Simulation summary

At the PBEsol level, CuAg3I4 (P-43m, No. 215) shows a volume of 31.5 Å³ per atom.
According to PBE, the (010) surface of NbWGe2Si2 (Cm) (9.8 Å film) has a work function of 4.52 eV.